Simulation summary

Calculations on the aqueous cleavage of the Si-N bond of Si(OH)2-NH in the ring Si(OH)2NH(SiH2NH)2 (a cluster model of silicon nitride) by OH⁻ (3 further explicit waters, etchant at 1 mol/L, associative path) with LC-ωPBE-D3(BJ)/SMD//B3LYP-D4 (remark: this method missed its lab check) yield a ΔG(separated reactants → reactant complex) at 25 °C of 3.6 kJ/mol, a G_rel of the 1st TS (forming Si–O bond, 25 °C, zero at separated reactants) of 52.4 kJ/mol, a free energy of the adduct intermediate relative to the isolated reactants at 25 °C of 35.4 kJ/mol, a free energy of the second transition state (Si–N bond breaking and 2 hydrogen transfers) with respect to the isolated reactants at 25 °C of 56.2 kJ/mol and a product-complex free energy at 25 °C, referenced to the free reactants of -42.6 kJ/mol.